First-principles data

PBE+D3(BJ) gives Bi on the Sn site (Bi_Sn) in S2Se2SnTi (space group P3m1) (1 of 4 replaced) an electronic density of states near the Fermi level (within about 0.4 eV) of 0.260 states/eV per atom.
PBEsol predicts that a neutral vacant F site (Va_F) in parascandolaite (potassium magnesium fluoride) (40 atoms/cell) has a calculated width of the largest electronic gap close to EF of 5.176 eV and a calculated occupied-unoccupied gap of 0.983 eV.
PBE gives the (110) surface of Li3Mg2 (space group C2/m) (9.1 Å film) a surface energy of 0.66 J/m^2.
PBE gives Cd3Ni2Pt2Sn3 (space group Pm) a volume of 19.5 Å³/atom.
r²SCAN gives CuBr2 (copper(II) bromide) (space group C2/m) an electronic density of states near the Fermi level (within about 0.2 eV) of 0.674 states/eV per atom and a Fermi velocity averaged over the Fermi surface of 3.473 10⁵ m/s.
PBEsol gives a neutral vacant Si site (Va_Si) in Hf2IPSi2 (space group P4mm) (24 atoms/cell) an electronic density of states near the Fermi level (within about 0.4 eV) of 0.321 states/eV per atom.
PBE+D3 predicts that Sb on the Te site (Sb_Te) (site 5 of 6) in Hg2Te3Zn (space group P1) (1 of 12 replaced) (remark: doubtful: it includes the strain energy of another functional's geometry) has a substitution energy of 1.03 eV.
Experimentally, CuO (tenorite, C2/c) has a work function of 5.3 eV. PBE gives the (101) surface of CuO (space group P42/mmc) (10.3 Å film) a workfunction of 5.41 eV.